{"formula": "low quartz (silicon(IV) oxide)", "xc": "rSCAN", "remark": "doubtful: it includes the strain energy of another functional's geometry", "ΔE (vs. P41212 phase) [meV atom⁻¹]": -7.64}
{"formula": "α-sodium ferrite", "sg": "R-3m, No. 166", "xc": "optB86b-vdW", "remark": "not the ground state; doubtful: it includes the strain energy of another functional's geometry", "ΔE (vs. P41212 phase) [meV atom⁻¹]": -48.48}
{"formula": "carbon dioxide (CO2)", "sg": "P6_222, No. 180", "xc": "GGA-PBE", "ΔE (vs. P41212 phase) [meV atom⁻¹]": 235.8}
{"formula": "quartz-type germanium(IV) oxide", "xc": "GGA-PBEsol", "ΔE (vs. P41212 phase) [meV atom⁻¹]": -7.95}